First-principles data

Q: What does r2SCAN+D3(BJ)-ATM give for the (11$\bar{2}$0) surface plane of Y-Ag-In-Ga compound Y$_4$Ag$_2$InGa [No. 166] (film thickness 5.1 Å)?
A: The work function is 3.51 eV.

Task: estimate the r2SCAN result for the (110) surface plane of Hf-Ru-Pd compound Hf$_3$RuPd$_2$ [No. 123] (film thickness 9.0 Å).
Answer: work function 4.04 eV

Q: What does PBEsol give for the (100) surface of LaPtAuSi2 [P4/nmm] (6.5 Å film)?
A: The work function is 4.11 eV.

Q: What does PBEsol give for the (100) surface plane of barium palladium germanide (BaPdGe$_3$) [No. 107] (film thickness 9.1 Å)?
A: The work function is 3.77 eV.